DFT results

Bi2Sb2S3Te3 (Cm), neutral Te_Sb (site 1 of 2), 30-atom cell, from the pure elements; PBE+D3(BJ); defect formation energy 1.08 eV
WPtS3Te (P3m1), neutral Pt_i, 24-atom cell, from the pure elements; PET-MAD-S 1.6 (machine-learned potential) (remark: doubtful: it includes the strain energy of another functional's geometry); defect formation energy 0.98 eV